{"formula": "K5Na5Ga2O8", "sg": "Pmc21", "case": "temperature: 200", "xc": "Boltzmann equation in r2SCAN", "average lattice thermal conductivity at 200 K from the Boltzmann transport equation with r2SCAN [W/(m·K)]": 1.07, "minimum principal component of κph(200 K) from the BTE at the r²SCAN level [W/(m·K)]": 0.88, "ratio of maximum to minimum directional lattice thermal conductivity at 200 K from the Boltzmann transport equation with the r2SCAN functional": 1.38, "mean relative spectral width of the phonon modes at 200 K from Boltzmann transport theory at the r²SCAN level [%]": 3.4, "wave-like tunneling fraction of the lattice thermal conductivity at 200 K from the Boltzmann transport equation with r2SCAN [%]": 44}